LDA run on heazlewoodite (trinickel disulfide) finished: average DOS within approximately ±0.2 eV of the Fermi level = 0.379 states/eV per atom
PBEsol run on Ta2RuCu (I4/mmm) finished: average DOS within approximately ±0.2 eV of the Fermi level = 0.711 states/eV per atom, mean carrier speed at the Fermi energy = 4.728 10⁵ m/s, G_VRH = 59.88 GPa, isotropic Young's modulus in the Voigt–Reuss–Hill (VRH) scheme = 165.5 GPa, c11 = 259.9 GPa, c12 = 237.6 GPa
PBEsol run on TiTa2Al (P4/mmm, #123) finished: average DOS within approximately ±0.2 eV of the Fermi level = 1.073 states/eV per atom, mean carrier speed at the Fermi energy = 2.922 10⁵ m/s, isotropically averaged Drude plasma energy = 4.577 eV, free-carrier plasma energy in the ab plane = 4.310 eV, unscreened plasma frequency along c = 5.069 eV, (ρλ)_avg over directions = 8.301 10⁻¹⁶ Ω m²
PBE run on WMo3 (P4/mmm, #123) (remark: doubtful) finished: average DOS within approximately ±0.2 eV of the Fermi level = 0.519 states/eV per atom